Calculated properties

LDA predicts that the Ag<sub>9</sub>Cu (101) surface (P4/mmm) (11.3 Å film) has a near-Fermi-level density of states (DOS, window half-width ≈ 0.2 eV) of 0.282 states/eV per atom.